DFT results

At the r2SCAN molecular dynamics level, the recoil ejection of O from the surface of bare bixbyite In2O3(111) (O recoil of 7.885 eV, one trajectory, polar 50° from the outward normal, azimuth random among open directions, O outermost with 3 bonds to surface In atoms, 1.78 nm² cell, 0 K) shows a kinetic energy of the oxygen atom's motion normal to the surface at 8.68 fs into the trajectory of 2.63 eV, a kinetic energy of the oxygen atom's motion normal to the surface at 19.33 fs into the trajectory of 1.57 eV, a kinetic energy of the oxygen atom's motion normal to the surface at 32.54 fs into the trajectory of 0.78 eV and a kinetic energy of the oxygen atom's motion normal to the surface at 52.5 fs into the trajectory of 0.37 eV.